Relaxed structures from a DFT study of the reaction GeH3SiH3(g) → GeH3* + SiH3* (dissociative adsorption) at the two atoms of one dimer (bare Si and bare Si) on otherwise Cl-covered Si(001)-2×1

They can include metastable forms, forms that only their symmetry keeps from distorting, and reference structures, such as a clean host or a free molecule. Many lattices were held, and may come from another functional. Learned potentials proposed many of the starting structures, and made any amorphous part.

A slab (14 Cl, 1 Ge, 38 H and 113 Si atoms), relaxed in r2SCAN+rVV10 with the first 64 atoms held:
166
Lattice="15.3748 0 0 0 15.3748 0 0 0 27.5" pbc="T T F"
H 1.922 0.789 6
H 5.766 0.789 6
H 9.609 0.789 6
H 13.453 0.789 6
H 1.922 3.055 6
H 5.766 3.055 6
H 9.609 3.055 6
H 13.453 3.055 6
H 1.922 4.633 6
H 5.766 4.633 6
H 9.609 4.633 6
H 13.453 4.633 6
H 1.922 6.899 6
H 5.766 6.899 6
H 9.609 6.899 6
H 13.453 6.899 6
H 1.922 8.476 6
H 5.766 8.476 6
H 9.609 8.476 6
H 13.453 8.476 6
H 1.922 10.742 6
H 5.766 10.742 6
H 9.609 10.742 6
H 13.453 10.742 6
H 1.922 12.32 6
H 5.766 12.32 6
H 9.609 12.32 6
H 13.453 12.32 6
H 1.922 14.586 6
H 5.766 14.586 6
H 9.609 14.586 6
H 13.453 14.586 6
Si 1.922 1.922 6.968
Si 5.766 1.922 6.968
Si 9.609 1.922 6.968
Si 13.453 1.922 6.968
Si 1.922 5.766 6.968
Si 5.766 5.766 6.968
Si 9.609 5.766 6.968
Si 13.453 5.766 6.968
Si 1.922 9.609 6.968
Si 5.766 9.609 6.968
Si 9.609 9.609 6.968
Si 13.453 9.609 6.968
Si 1.922 13.453 6.968
Si 5.766 13.453 6.968
Si 9.609 13.453 6.968
Si 13.453 13.453 6.968
Si 0 1.922 8.327
Si 3.844 1.922 8.327
Si 7.687 1.922 8.327
Si 11.531 1.922 8.327
Si 0 5.766 8.327
Si 3.844 5.766 8.327
Si 7.687 5.766 8.327
Si 11.531 5.766 8.327
Si 0 9.609 8.327
Si 3.844 9.609 8.327
Si 7.687 9.609 8.327
Si 11.531 9.609 8.327
Si 0 13.453 8.327
Si 3.844 13.453 8.327
Si 7.687 13.453 8.327
Si 11.531 13.453 8.327
Si 3.873 0 9.682
Si 7.656 0 9.683
Si 11.558 0 9.684
Si 15.343 0 9.684
Si 3.882 3.846 9.688
Si 7.656 3.842 9.681
Si 11.564 3.841 9.677
Si 15.346 3.844 9.684
Si 3.878 7.687 9.683
Si 7.654 7.687 9.684
Si 11.553 7.687 9.682
Si 15.345 7.687 9.682
Si 3.883 11.529 9.688
Si 7.657 11.533 9.681
Si 11.564 11.534 9.677
Si 15.346 11.53 9.684
Si 9.613 3.84 10.95
Si 9.613 11.535 10.95
Si 1.921 0 10.962
Si 9.607 0.001 10.965
Si 1.925 3.844 10.961
Si 1.924 7.687 10.958
Si 9.604 7.688 10.966
Si 1.926 11.531 10.96
Si 5.763 0 11.115
Si 13.45 0 11.117
Si 13.45 3.843 11.116
Si 5.774 3.855 11.13
Si 5.764 7.687 11.123
Si 13.448 7.688 11.109
Si 5.775 11.518 11.13
Si 13.451 11.532 11.115
Si 1.921 1.922 12.283
Si 9.604 1.925 12.28
Si 1.927 5.766 12.28
Si 9.574 5.756 12.273
Si 1.928 9.608 12.28
Si 9.575 9.62 12.275
Si 1.921 13.452 12.283
Si 9.604 13.45 12.279
Si 5.765 1.922 12.511
Si 13.45 1.923 12.515
Si 5.795 5.777 12.536
Si 13.445 5.771 12.51
Si 5.797 9.596 12.537
Si 13.446 9.604 12.509
Si 5.765 13.452 12.511
Si 13.45 13.452 12.514
Si 11.418 5.75 13.744
Si 11.42 9.623 13.745
Si 0.091 1.921 13.762
Si 3.75 1.923 13.763
Si 7.775 1.928 13.764
Si 11.433 1.922 13.763
Si 0.091 5.765 13.753
Si 3.759 5.768 13.761
Si 7.807 5.862 13.807
Si 7.808 9.51 13.808
Si 0.092 9.609 13.752
Si 3.76 9.606 13.761
Si 7.776 13.445 13.763
Si 0.091 13.453 13.762
Si 3.75 13.452 13.762
Si 11.432 13.452 13.762
Si 10.555 7.688 14.763
Si 8.363 11.496 14.95
Si 0.712 0 14.974
Si 3.13 0 14.974
Si 8.393 -0.001 14.971
Si 10.811 -0.001 14.971
Si 0.71 3.846 14.969
Si 3.129 3.847 14.972
Si 10.779 3.842 14.958
Si 8.363 3.877 14.95
Si 0.715 7.687 14.957
Si 3.134 7.687 14.974
Si 0.71 11.528 14.968
Si 3.13 11.527 14.971
Si 10.778 11.532 14.957
Si 8.232 7.686 15.296
H 11.446 7.685 16.228
Cl 0.007 -0.001 16.909
Cl 3.832 0 16.908
Cl 7.698 -0.001 16.909
Cl 3.824 3.845 16.91
Cl 7.691 3.87 16.905
Cl 11.471 3.878 16.91
Cl 15.366 3.858 16.903
Cl 3.839 7.689 16.911
Cl 15.355 7.686 16.893
Cl 3.824 11.532 16.91
Cl 7.689 11.507 16.905
Cl 11.468 11.507 16.91
Cl 15.368 11.514 16.902
Cl 11.517 15.373 16.907
Ge 11.663 7.708 17.859
H 12.5 6.448 18.016
H 12.527 8.954 17.989
H 8.805 6.499 18.547
H 8.807 8.965 18.504
Si 9.531 7.738 18.889
H 9.873 7.763 20.336

A slab (14 Cl, 1 Ge, 38 H and 113 Si atoms), relaxed in r2SCAN+rVV10 with the first 64 atoms held:
166
Lattice="15.3748 0 0 0 15.3748 0 0 0 27.5" pbc="T T F"
H 1.922 0.789 6
H 5.766 0.789 6
H 9.609 0.789 6
H 13.453 0.789 6
H 1.922 3.055 6
H 5.766 3.055 6
H 9.609 3.055 6
H 13.453 3.055 6
H 1.922 4.633 6
H 5.766 4.633 6
H 9.609 4.633 6
H 13.453 4.633 6
H 1.922 6.899 6
H 5.766 6.899 6
H 9.609 6.899 6
H 13.453 6.899 6
H 1.922 8.476 6
H 5.766 8.476 6
H 9.609 8.476 6
H 13.453 8.476 6
H 1.922 10.742 6
H 5.766 10.742 6
H 9.609 10.742 6
H 13.453 10.742 6
H 1.922 12.32 6
H 5.766 12.32 6
H 9.609 12.32 6
H 13.453 12.32 6
H 1.922 14.586 6
H 5.766 14.586 6
H 9.609 14.586 6
H 13.453 14.586 6
Si 1.922 1.922 6.968
Si 5.766 1.922 6.968
Si 9.609 1.922 6.968
Si 13.453 1.922 6.968
Si 1.922 5.766 6.968
Si 5.766 5.766 6.968
Si 9.609 5.766 6.968
Si 13.453 5.766 6.968
Si 1.922 9.609 6.968
Si 5.766 9.609 6.968
Si 9.609 9.609 6.968
Si 13.453 9.609 6.968
Si 1.922 13.453 6.968
Si 5.766 13.453 6.968
Si 9.609 13.453 6.968
Si 13.453 13.453 6.968
Si 0 1.922 8.327
Si 3.844 1.922 8.327
Si 7.687 1.922 8.327
Si 11.531 1.922 8.327
Si 0 5.766 8.327
Si 3.844 5.766 8.327
Si 7.687 5.766 8.327
Si 11.531 5.766 8.327
Si 0 9.609 8.327
Si 3.844 9.609 8.327
Si 7.687 9.609 8.327
Si 11.531 9.609 8.327
Si 0 13.453 8.327
Si 3.844 13.453 8.327
Si 7.687 13.453 8.327
Si 11.531 13.453 8.327
Si 3.871 0 9.68
Si 7.656 0 9.681
Si 11.563 0 9.68
Si 15.344 0 9.683
Si 3.877 3.846 9.686
Si 7.658 3.842 9.679
Si 11.561 3.843 9.681
Si 15.342 3.843 9.683
Si 3.876 7.687 9.684
Si 7.662 7.687 9.686
Si 11.556 7.687 9.686
Si 15.341 7.687 9.685
Si 3.877 11.529 9.686
Si 7.658 11.533 9.679
Si 11.561 11.531 9.681
Si 15.342 11.531 9.683
Si 1.921 0 10.962
Si 9.611 0 10.954
Si 1.921 3.843 10.96
Si 9.608 3.846 10.956
Si 1.921 7.687 10.96
Si 9.609 7.687 10.975
Si 1.921 11.532 10.959
Si 9.608 11.528 10.956
Si 5.761 0 11.11
Si 13.451 0 11.116
Si 5.773 3.847 11.118
Si 13.451 3.846 11.118
Si 5.768 7.687 11.117
Si 13.448 7.687 11.121
Si 5.773 11.527 11.118
Si 13.451 11.529 11.118
Si 1.921 1.922 12.282
Si 9.61 1.922 12.271
Si 1.921 5.765 12.281
Si 9.604 5.757 12.287
Si 1.921 9.61 12.281
Si 9.604 9.617 12.288
Si 1.921 13.452 12.283
Si 9.61 13.453 12.271
Si 5.761 1.92 12.507
Si 13.449 1.923 12.512
Si 5.787 5.77 12.518
Si 13.442 5.766 12.52
Si 5.787 9.605 12.518
Si 13.442 9.609 12.52
Si 5.761 13.454 12.507
Si 13.449 13.452 12.512
Si 7.778 1.916 13.745
Si 3.763 5.756 13.746
Si 3.763 9.619 13.746
Si 7.778 13.458 13.745
Si 0.091 1.922 13.761
Si 3.75 1.923 13.764
Si 11.432 1.923 13.76
Si 0.09 5.768 13.765
Si 7.797 5.792 13.791
Si 11.422 5.774 13.768
Si 0.09 9.606 13.765
Si 7.796 9.582 13.792
Si 11.422 9.6 13.768
Si 0.09 13.453 13.761
Si 3.75 13.452 13.764
Si 11.432 13.452 13.76
Si 3.158 7.688 14.933
Si 0.71 0 14.972
Si 3.129 0 14.974
Si 8.395 -0.001 14.964
Si 10.813 0 14.968
Si 0.709 3.845 14.971
Si 3.129 3.847 14.973
Si 8.38 3.837 14.955
Si 10.798 3.841 14.969
Si 0.755 7.687 14.963
Si 10.847 7.687 15.015
Si 0.709 11.529 14.971
Si 3.129 11.528 14.973
Si 8.38 11.537 14.956
Si 10.798 11.533 14.969
Si 8.428 7.686 15.07
Cl 0.006 -0.001 16.906
Cl 3.827 0.001 16.91
Cl 7.686 -0.001 16.896
Cl 11.517 0 16.903
Cl 7.633 3.8 16.879
Cl 11.44 3.807 16.931
Cl 15.364 3.845 16.901
Cl 3.821 3.854 16.912
Cl 3.838 7.689 16.877
Cl 3.821 11.522 16.912
Cl 15.364 11.527 16.901
Cl 7.635 11.573 16.88
Cl 11.441 11.569 16.931
Cl 0.238 7.687 16.956
Ge 11.977 7.686 17.124
H 12.856 6.445 17.183
H 12.85 8.932 17.188
Si 7.97 7.685 17.372
H 6.526 7.686 17.684
H 8.621 6.479 17.934
H 8.622 8.891 17.933
H 11.002 7.682 18.295

A slab (14 Cl, 1 Ge, 38 H and 113 Si atoms), relaxed in r2SCAN+rVV10 with the first 64 atoms held:
166
Lattice="15.3748 0 0 0 15.3748 0 0 0 27.5" pbc="T T F"
H 1.922 0.789 6
H 5.766 0.789 6
H 9.609 0.789 6
H 13.453 0.789 6
H 1.922 3.055 6
H 5.766 3.055 6
H 9.609 3.055 6
H 13.453 3.055 6
H 1.922 4.633 6
H 5.766 4.633 6
H 9.609 4.633 6
H 13.453 4.633 6
H 1.922 6.899 6
H 5.766 6.899 6
H 9.609 6.899 6
H 13.453 6.899 6
H 1.922 8.476 6
H 5.766 8.476 6
H 9.609 8.476 6
H 13.453 8.476 6
H 1.922 10.742 6
H 5.766 10.742 6
H 9.609 10.742 6
H 13.453 10.742 6
H 1.922 12.32 6
H 5.766 12.32 6
H 9.609 12.32 6
H 13.453 12.32 6
H 1.922 14.586 6
H 5.766 14.586 6
H 9.609 14.586 6
H 13.453 14.586 6
Si 1.922 1.922 6.968
Si 5.766 1.922 6.968
Si 9.609 1.922 6.968
Si 13.453 1.922 6.968
Si 1.922 5.766 6.968
Si 5.766 5.766 6.968
Si 9.609 5.766 6.968
Si 13.453 5.766 6.968
Si 1.922 9.609 6.968
Si 5.766 9.609 6.968
Si 9.609 9.609 6.968
Si 13.453 9.609 6.968
Si 1.922 13.453 6.968
Si 5.766 13.453 6.968
Si 9.609 13.453 6.968
Si 13.453 13.453 6.968
Si 0 1.922 8.327
Si 3.844 1.922 8.327
Si 7.687 1.922 8.327
Si 11.531 1.922 8.327
Si 0 5.766 8.327
Si 3.844 5.766 8.327
Si 7.687 5.766 8.327
Si 11.531 5.766 8.327
Si 0 9.609 8.327
Si 3.844 9.609 8.327
Si 7.687 9.609 8.327
Si 11.531 9.609 8.327
Si 0 13.453 8.327
Si 3.844 13.453 8.327
Si 7.687 13.453 8.327
Si 11.531 13.453 8.327
Si 3.875 0 9.682
Si 7.661 0 9.682
Si 11.567 -0.001 9.68
Si 15.346 0.001 9.682
Si 3.875 3.845 9.685
Si 7.657 3.843 9.68
Si 11.56 3.845 9.685
Si 15.336 3.846 9.688
Si 3.874 7.687 9.683
Si 7.664 7.687 9.683
Si 11.563 7.685 9.685
Si 15.339 7.687 9.684
Si 3.873 11.53 9.683
Si 7.656 11.533 9.677
Si 11.565 11.532 9.68
Si 15.339 11.53 9.685
Si 9.608 11.534 10.947
Si 1.924 0.001 10.961
Si 1.919 3.845 10.959
Si 9.605 3.846 10.96
Si 1.92 7.688 10.958
Si 9.611 7.68 10.968
Si 1.92 11.531 10.96
Si 9.617 15.373 10.957
Si 5.768 -0.001 11.112
Si 13.456 0.003 11.116
Si 5.77 3.848 11.119
Si 13.445 3.857 11.131
Si 5.77 7.686 11.111
Si 13.453 7.686 11.124
Si 5.768 11.53 11.114
Si 13.449 11.523 11.125
Si 1.924 1.923 12.282
Si 9.625 1.92 12.272
Si 1.916 5.767 12.28
Si 9.633 5.758 12.297
Si 1.919 9.609 12.28
Si 9.651 9.616 12.266
Si 9.617 13.45 12.274
Si 1.924 13.453 12.281
Si 5.769 1.922 12.507
Si 13.454 1.926 12.513
Si 5.776 5.775 12.52
Si 13.417 5.777 12.54
Si 5.77 9.604 12.508
Si 13.427 9.602 12.527
Si 5.769 13.452 12.51
Si 13.455 13.454 12.508
Si 7.791 1.913 13.74
Si 7.804 9.622 13.729
Si 0.095 1.923 13.763
Si 3.756 1.923 13.76
Si 11.444 1.937 13.769
Si 0.083 5.769 13.759
Si 3.751 5.767 13.755
Si 7.79 5.763 13.784
Si 11.409 5.872 13.821
Si 11.42 9.514 13.798
Si 0.085 9.606 13.756
Si 3.753 9.613 13.756
Si 11.444 13.448 13.758
Si 0.094 13.455 13.76
Si 3.754 13.453 13.76
Si 7.788 13.454 13.754
Si 8.681 7.707 14.784
Si 8.436 11.527 14.94
Si 10.854 11.498 14.941
Si 0.717 0 14.973
Si 3.136 0.001 14.97
Si 10.829 0.002 14.965
Si 0.713 3.849 14.97
Si 3.132 3.847 14.967
Si 8.421 3.821 14.954
Si 10.84 3.884 14.961
Si 0.711 7.688 14.973
Si 3.131 7.69 14.961
Si 0.71 11.528 14.966
Si 3.128 11.532 14.969
Si 8.412 15.373 14.965
Si 11.012 7.707 15.307
H 7.838 7.929 16.27
Cl 0.023 -0.001 16.912
Cl 3.847 0.006 16.903
Cl 11.535 0 16.901
Cl 7.657 3.702 16.875
Cl 0.019 3.845 16.909
Cl 3.837 3.856 16.905
Cl 11.485 3.874 16.926
Cl 0.007 7.689 16.91
Cl 3.875 7.699 16.893
Cl 0.007 11.532 16.902
Cl 3.826 11.535 16.91
Cl 7.688 11.453 16.875
Cl 11.532 11.521 16.895
Cl 7.705 15.341 16.901
H 9.087 6.194 17.521
Ge 8.041 7.269 17.767
H 6.651 6.667 17.951
H 9.865 9.731 18.636
Si 8.733 8.997 19.233
H 7.583 9.866 19.553
H 9.161 8.246 20.439

A slab (14 Cl, 1 Ge, 38 H and 113 Si atoms), relaxed in r2SCAN+rVV10 with the first 64 atoms held:
166
Lattice="15.3748 0 0 0 15.3748 0 0 0 27.5" pbc="T T F"
H 1.922 0.789 6
H 5.766 0.789 6
H 9.609 0.789 6
H 13.453 0.789 6
H 1.922 3.055 6
H 5.766 3.055 6
H 9.609 3.055 6
H 13.453 3.055 6
H 1.922 4.633 6
H 5.766 4.633 6
H 9.609 4.633 6
H 13.453 4.633 6
H 1.922 6.899 6
H 5.766 6.899 6
H 9.609 6.899 6
H 13.453 6.899 6
H 1.922 8.476 6
H 5.766 8.476 6
H 9.609 8.476 6
H 13.453 8.476 6
H 1.922 10.742 6
H 5.766 10.742 6
H 9.609 10.742 6
H 13.453 10.742 6
H 1.922 12.32 6
H 5.766 12.32 6
H 9.609 12.32 6
H 13.453 12.32 6
H 1.922 14.586 6
H 5.766 14.586 6
H 9.609 14.586 6
H 13.453 14.586 6
Si 1.922 1.922 6.968
Si 5.766 1.922 6.968
Si 9.609 1.922 6.968
Si 13.453 1.922 6.968
Si 1.922 5.766 6.968
Si 5.766 5.766 6.968
Si 9.609 5.766 6.968
Si 13.453 5.766 6.968
Si 1.922 9.609 6.968
Si 5.766 9.609 6.968
Si 9.609 9.609 6.968
Si 13.453 9.609 6.968
Si 1.922 13.453 6.968
Si 5.766 13.453 6.968
Si 9.609 13.453 6.968
Si 13.453 13.453 6.968
Si 0 1.922 8.327
Si 3.844 1.922 8.327
Si 7.687 1.922 8.327
Si 11.531 1.922 8.327
Si 0 5.766 8.327
Si 3.844 5.766 8.327
Si 7.687 5.766 8.327
Si 11.531 5.766 8.327
Si 0 9.609 8.327
Si 3.844 9.609 8.327
Si 7.687 9.609 8.327
Si 11.531 9.609 8.327
Si 0 13.453 8.327
Si 3.844 13.453 8.327
Si 7.687 13.453 8.327
Si 11.531 13.453 8.327
Si 3.874 0 9.681
Si 7.657 0 9.683
Si 11.558 0 9.684
Si 15.342 0 9.684
Si 3.883 3.846 9.687
Si 7.658 3.843 9.682
Si 11.564 3.842 9.679
Si 15.346 3.844 9.684
Si 3.879 7.687 9.682
Si 7.655 7.687 9.684
Si 11.556 7.687 9.682
Si 15.346 7.687 9.682
Si 3.883 11.529 9.687
Si 7.657 11.532 9.682
Si 11.564 11.533 9.679
Si 15.345 11.531 9.684
Si 1.921 0 10.96
Si 9.607 0 10.967
Si 1.925 3.844 10.959
Si 9.613 3.837 10.953
Si 1.925 7.687 10.958
Si 9.607 7.687 10.964
Si 1.925 11.531 10.958
Si 9.613 11.538 10.953
Si 5.764 0 11.114
Si 13.449 0 11.119
Si 13.452 3.843 11.116
Si 5.775 3.854 11.128
Si 5.765 7.687 11.121
Si 13.45 7.687 11.11
Si 5.775 11.52 11.128
Si 13.451 11.532 11.116
Si 1.922 1.922 12.281
Si 9.604 1.923 12.284
Si 1.929 5.766 12.279
Si 9.578 5.756 12.273
Si 1.929 9.609 12.279
Si 9.578 9.619 12.273
Si 1.922 13.452 12.281
Si 9.604 13.452 12.283
Si 5.767 1.922 12.509
Si 13.449 1.923 12.516
Si 5.799 5.777 12.532
Si 13.451 5.771 12.51
Si 5.799 9.598 12.533
Si 13.451 9.604 12.51
Si 5.767 13.453 12.509
Si 13.449 13.451 12.516
Si 11.424 5.747 13.744
Si 11.425 9.627 13.745
Si 0.093 1.922 13.76
Si 3.752 1.923 13.76
Si 7.774 1.928 13.766
Si 11.433 1.922 13.768
Si 0.095 5.765 13.756
Si 3.763 5.767 13.756
Si 7.809 5.864 13.805
Si 7.81 9.511 13.805
Si 0.096 9.61 13.756
Si 3.763 9.608 13.756
Si 7.775 13.447 13.765
Si 0.093 13.452 13.761
Si 3.752 13.452 13.759
Si 11.433 13.452 13.767
Si 10.543 7.687 14.736
Si 8.36 3.879 14.949
Si 8.361 11.496 14.948
Si 0.715 0 14.972
Si 3.132 0 14.97
Si 8.392 0 14.974
Si 10.811 0 14.977
Si 0.715 3.845 14.968
Si 3.134 3.848 14.969
Si 10.776 3.843 14.96
Si 0.725 7.687 14.958
Si 3.143 7.688 14.967
Si 0.716 11.529 14.969
Si 3.135 11.527 14.969
Si 10.776 11.532 14.96
Si 8.231 7.687 15.294
H 11.472 7.682 16.23
Cl 0.001 0.001 16.903
Cl 3.845 0 16.901
Cl 11.51 -0.001 16.916
Cl 3.833 3.845 16.906
Cl 7.69 3.871 16.903
Cl 11.456 3.883 16.915
Cl 15.373 3.852 16.902
Cl 0.013 7.688 16.901
Cl 3.851 7.689 16.903
Cl -0.001 11.522 16.903
Cl 3.84 11.53 16.903
Cl 7.688 11.503 16.902
Cl 11.459 11.496 16.914
Cl 7.7 15.371 16.914
Si 11.774 7.684 17.771
H 12.595 6.466 17.922
H 12.586 8.909 17.919
H 8.93 6.421 18.577
H 8.93 8.935 18.604
Ge 9.714 7.675 18.927
H 10.091 7.659 20.408
